Task: estimate the DD-PBE0 on HSE06 geometries result for C on O's site next to W on Hf's site in monoclinic HfO2 (P21/c) (charge -2, spin 1, on the O site with 4 Hf at a mean 2.20 Å, about C1 symmetry, nucleus: W with 1 C at 2.04 Å and 6 O at 2.07 to 2.23 Å, part of the defect and with the most spin) (remark: transition-metal guests' couplings missed their lab check; much of the isotropic part may be the PAW potential's error; the PAW potential made test molecules' isotropic parts too large; the orbital term is left out, and may be large; the isotropic part lacks core polarization).
Answer: ¹⁸³W Fermi contact coupling a_iso -175 MHz